Relaxed structures from a DFT study of the step ZnEt2 → ZnEt* + Et* on bare Ru(0001)

They can include metastable forms, forms that only their symmetry keeps from distorting, and reference structures, such as a clean host or a free molecule. Many lattices were held, and may come from another functional. Learned potentials proposed many of the starting structures, and made any amorphous part.

A slab (4 C, 10 H, 64 Ru and 1 Zn atoms), relaxed in r2SCAN+rVV10 with the first 32 atoms held:
79
Lattice="10.788 0 0 -5.394 9.3427 0 0 0 22" pbc="T T F"
Ru 0 1.557 4.75
Ru 2.697 1.557 4.75
Ru 5.394 1.557 4.75
Ru 8.091 1.557 4.75
Ru -1.348 3.893 4.75
Ru 1.348 3.893 4.75
Ru 4.045 3.893 4.75
Ru 6.743 3.893 4.75
Ru -2.697 6.228 4.75
Ru 0 6.228 4.75
Ru 2.697 6.228 4.75
Ru 5.394 6.228 4.75
Ru -4.045 8.564 4.75
Ru -1.348 8.564 4.75
Ru 1.348 8.564 4.75
Ru 4.045 8.564 4.75
Ru 1.348 0.779 6.876
Ru 4.045 0.779 6.876
Ru 6.743 0.779 6.876
Ru 9.44 0.779 6.876
Ru 0 3.114 6.876
Ru 2.697 3.114 6.876
Ru 5.394 3.114 6.876
Ru 8.091 3.114 6.876
Ru -1.348 5.45 6.876
Ru 1.348 5.45 6.876
Ru 4.045 5.45 6.876
Ru 6.743 5.45 6.876
Ru -2.697 7.786 6.876
Ru 0 7.786 6.876
Ru 2.697 7.786 6.876
Ru 5.394 7.786 6.876
Ru 0.003 1.544 9.008
Ru 2.701 1.552 9.001
Ru 5.397 1.551 9.003
Ru 8.098 1.556 9
Ru -1.354 3.884 8.991
Ru 1.36 3.893 8.997
Ru 4.046 3.886 8.994
Ru 6.753 3.885 9.001
Ru -2.699 6.226 9.006
Ru 0.015 6.223 9
Ru 2.707 6.23 8.972
Ru 5.401 6.219 9.001
Ru -4.03 8.564 8.993
Ru -1.342 8.558 9.004
Ru 1.351 8.556 8.988
Ru 4.047 8.56 9.001
Ru 1.352 0.755 11.049
Ru 6.745 0.776 11.049
Ru 2.735 3.102 11.046
Ru 8.053 3.087 11.047
Ru 4.039 5.429 11.048
Ru -2.712 7.792 11.048
Ru 0.019 7.818 11.047
Ru 9.427 0.745 11.054
Ru 4.043 0.774 11.052
Ru 0.013 3.113 11.063
Ru 5.395 3.115 11.051
Ru 1.292 5.41 11.104
Ru 6.716 5.449 11.051
Ru -1.339 5.458 11.068
Ru 2.687 7.782 11.057
Ru 5.412 7.795 11.058
C 0.093 4.731 12.794
H -0.075 3.601 12.956
H -0.975 5.14 12.955
Zn 4.081 7.069 13.207
C 0.859 5.183 14.046
H 1.864 4.755 14.059
H 0.957 6.271 14.062
H 4.283 4.446 14.8
H 5.874 5.188 14.821
H 0.337 4.868 14.958
C 4.242 6.613 15.107
C 4.878 5.234 15.275
H 3.247 6.655 15.562
H 4.849 7.391 15.584
H 4.99 4.963 16.332

A slab (4 C, 10 H, 64 Ru and 1 Zn atoms), relaxed in rev-vdW-DF2 with the first 32 atoms held:
79
Lattice="10.788 0 0 -5.394 9.3427 0 0 0 22" pbc="T T F"
Ru 0 1.557 4.75
Ru 2.697 1.557 4.75
Ru 5.394 1.557 4.75
Ru 8.091 1.557 4.75
Ru -1.348 3.893 4.75
Ru 1.348 3.893 4.75
Ru 4.045 3.893 4.75
Ru 6.743 3.893 4.75
Ru -2.697 6.228 4.75
Ru 0 6.228 4.75
Ru 2.697 6.228 4.75
Ru 5.394 6.228 4.75
Ru -4.045 8.564 4.75
Ru -1.348 8.564 4.75
Ru 1.348 8.564 4.75
Ru 4.045 8.564 4.75
Ru 1.348 0.779 6.876
Ru 4.045 0.779 6.876
Ru 6.743 0.779 6.876
Ru 9.44 0.779 6.876
Ru 0 3.114 6.876
Ru 2.697 3.114 6.876
Ru 5.394 3.114 6.876
Ru 8.091 3.114 6.876
Ru -1.348 5.45 6.876
Ru 1.348 5.45 6.876
Ru 4.045 5.45 6.876
Ru 6.743 5.45 6.876
Ru -2.697 7.786 6.876
Ru 0 7.786 6.876
Ru 2.697 7.786 6.876
Ru 5.394 7.786 6.876
Ru 0.003 1.545 9.014
Ru 2.7 1.553 9.007
Ru 5.397 1.551 9.01
Ru 8.098 1.557 9.006
Ru -1.354 3.884 8.998
Ru 1.36 3.893 9.004
Ru 4.045 3.887 8.999
Ru 6.753 3.885 9.007
Ru -2.7 6.227 9.011
Ru 0.014 6.225 9.005
Ru 2.706 6.23 8.978
Ru 5.4 6.219 9.007
Ru -4.031 8.564 8.999
Ru -1.342 8.557 9.01
Ru 1.35 8.556 8.994
Ru 4.046 8.561 9.006
Ru 9.428 0.749 11.07
Ru 1.352 0.759 11.065
Ru 4.043 0.774 11.068
Ru 6.746 0.776 11.065
Ru 0.012 3.11 11.078
Ru 2.732 3.102 11.063
Ru 5.395 3.114 11.067
Ru 8.055 3.088 11.064
Ru 1.295 5.413 11.118
Ru 4.038 5.431 11.063
Ru 6.719 5.448 11.067
Ru -1.343 5.46 11.082
Ru -2.71 7.791 11.064
Ru 0.016 7.817 11.065
Ru 2.687 7.78 11.074
Ru 5.41 7.793 11.072
C 0.09 4.728 12.81
H -0.082 3.589 12.973
H -0.986 5.142 12.972
Zn 4.093 7.057 13.242
H 1.858 4.73 14.097
C 0.85 5.172 14.075
H 0.956 6.268 14.097
H 4.271 4.427 14.865
H 5.884 5.156 14.878
H 0.311 4.855 14.987
C 4.262 6.606 15.158
C 4.882 5.219 15.334
H 3.257 6.669 15.611
H 4.884 7.391 15.622
H 4.992 4.955 16.403

A slab (4 C, 10 H, 64 Ru and 1 Zn atoms), relaxed in PBEsol with the first 32 atoms held:
79
Lattice="10.788 0 0 -5.394 9.3427 0 0 0 22" pbc="T T F"
Ru 0 1.557 4.75
Ru 2.697 1.557 4.75
Ru 5.394 1.557 4.75
Ru 8.091 1.557 4.75
Ru -1.348 3.893 4.75
Ru 1.348 3.893 4.75
Ru 4.045 3.893 4.75
Ru 6.743 3.893 4.75
Ru -2.697 6.228 4.75
Ru 0 6.228 4.75
Ru 2.697 6.228 4.75
Ru 5.394 6.228 4.75
Ru -4.045 8.564 4.75
Ru -1.348 8.564 4.75
Ru 1.348 8.564 4.75
Ru 4.045 8.564 4.75
Ru 1.348 0.779 6.876
Ru 4.045 0.779 6.876
Ru 6.743 0.779 6.876
Ru 9.44 0.779 6.876
Ru 0 3.114 6.876
Ru 2.697 3.114 6.876
Ru 5.394 3.114 6.876
Ru 8.091 3.114 6.876
Ru -1.348 5.45 6.876
Ru 1.348 5.45 6.876
Ru 4.045 5.45 6.876
Ru 6.743 5.45 6.876
Ru -2.697 7.786 6.876
Ru 0 7.786 6.876
Ru 2.697 7.786 6.876
Ru 5.394 7.786 6.876
Ru 0.004 1.544 8.988
Ru 5.398 1.55 8.984
Ru 2.7 1.553 8.982
Ru 8.099 1.556 8.981
Ru -1.354 3.882 8.971
Ru 1.363 3.893 8.977
Ru 4.046 3.886 8.973
Ru 6.754 3.886 8.982
Ru -2.699 6.227 8.986
Ru 0.014 6.226 8.978
Ru 2.708 6.23 8.956
Ru 5.401 6.219 8.983
Ru -4.03 8.565 8.975
Ru -1.341 8.557 8.985
Ru 1.351 8.555 8.972
Ru 4.048 8.561 8.981
Ru 9.427 0.749 11.018
Ru 1.354 0.757 11.013
Ru 4.043 0.774 11.014
Ru 6.746 0.776 11.012
Ru 0.009 3.12 11.033
Ru 2.735 3.103 11.012
Ru 5.394 3.115 11.013
Ru 8.051 3.084 11.012
Ru 4.043 5.434 11.017
Ru 6.717 5.449 11.016
Ru -1.336 5.453 11.036
Ru -2.711 7.794 11.013
Ru 0.017 7.82 11.014
Ru 2.689 7.783 11.023
Ru 5.409 7.79 11.023
Ru 1.291 5.411 11.065
C 0.075 4.718 12.698
H -0.113 3.558 12.859
H -1.025 5.133 12.861
Zn 4.093 7.022 13.169
H 1.792 4.687 14.038
C 0.781 5.126 13.996
H 0.889 6.223 14.044
H 0.217 4.791 14.887
C 4.129 6.848 15.118
H 4.139 4.657 15.22
H 5.753 5.386 15.239
H 3.091 6.986 15.472
H 4.713 7.709 15.491
C 4.715 5.525 15.589
H 4.734 5.453 16.694
